DFT-r2SCAN gives Sc migration by the vacancy mechanism in Ta2C (space group P-3m1) (on Ta's site, paired with a vacancy of Ta) (remark: not checked against measurements) a solute–vacancy binding enthalpy at 0 K (positive when the pair is bound) of 0.42 eV.
r2SCAN on r2SCAN+rVV10 geometries predicts that Sb-doped 2H-WS2 (P63/mmc) with 2.08% of S sites substituted (7.7×10²⁰ cm⁻³) (non-SOC calculation, bulk layered phase, ordered array of charge-neutral dopants, undoped lattice constants from r2SCAN+rVV10) (remark: the same calculation in HSE06 missed its lab check) has an optical mass for E ∥ c in the rigid-band model of the undoped crystal at matched hole density of 0.957 m_0 and an optical mass for E ⊥ c in the rigid-band model of the undoped crystal at matched hole density of 0.728 m_0.
DFT-r2SCAN predicts that C on O's site next to interstitial H in HfO2 (space group Pca21) (charge +3, at a 3-fold site of O, C1 symmetry, local vibrational mode: the 4th highest of 5, mainly a stretch of O-C) (remark: its lab check passed, but had no case like this) has a harmonic vibrational frequency of 966 cm^-1, a harmonic frequency with ¹³C substituted for ¹²C at the defect C atom of 943 cm^-1 and a ¹⁸O-labelled mode wavenumber in the harmonic approximation (label replacing one ¹⁶O at 1.44 Å from the C of the defect) of 951 cm^-1.
RPBE on rescaled r2SCAN geometries gives the pair of substitutional Mn on the Al site and off-centre substitutional O on the Ni site in NiAl intermetallic (space group Pm-3m) (CsCl-type, supercell with 108 lattice sites) (remark: not checked against measurements; may include binding to the vacancy beside O) a binding energy of the lowest-energy configuration found (positive = attractive) of 0.100 eV.
DFT-r2SCAN gives the He interstitial in zirconium nitride ZrN (space group Fm-3m) (He dissolved from He gas into its most stable position, adjacent to 4 N and 4 Zr) (remark: not checked against measurements) a solution energy without ZPE correction of 4.00 eV and a zero-point-corrected energy of solution ΔE_sol of 4.13 eV.
r2SCAN ΔSCF on HSE06 geometries gives a Si atom (bonded to 4 O at 1.57 to 1.68 Å; 2.8 Å from the defect's centre; 1.0 Å into the amorphous SiO2 from the interface) at an O vacancy with added F (charge +1; 0.4 Å into the orthorhombic Hf0.5Zr0.5O2 from the interface) in a stack of interface model of orthorhombic Hf0.5Zr0.5O2(100) on a-SiO2 (remark: atoms' shifts narrowly missed their lab check; one small model of the interface; the alloy is an ordered stand-in; the frozen core made Si's shifts 12% too large in test molecules) an E_B − ⟨E_B⟩ for Si 2p (average taken inside the amorphous SiO2 without the defect) of 0.39 eV.
HSE06-D3(BJ)//r2SCAN+rVV10 gives the etch step HF(g) → F (on 1 Zr) + H (on 1 O), with the surface's Zr-F and Zr-F formed, and O-Zr and Zr-F parted (HF splitting its H-F bond, starting over Zr and O) on fluorinated monoclinic ZrO2(-111), with 18.0 F per nm² (periodic slab with a lateral area of 1.33 nm²) (remark: the saddle covers only a later part of the step; the surface is metastable, as it has a lower form) a theoretical thin-slab energy gap at the reaction saddle point, taking surface states into account of 5.69 eV.
DFT-HSE06 gives substitutional As on the Ga site in ordered Ga0.25Al0.75P (space group P-43m) (ordered compound, μ_i set to the pure elements) (remark: not checked against measurements) a formation energy ΔE_f with the Fermi level at the center of the bandgap of 2.59 eV, a stable charge state q at midgap E_F of 1 e, a formation energy E_f of the defect with charge +2 for a Fermi level at the top of the valence band of 0.55 eV, a formation energy E_f of the defect with charge +1 for a Fermi level at the top of the valence band of 1.44 eV and a formation energy E_f of the defect with charge 0 for a Fermi level at the top of the valence band of 2.77 eV.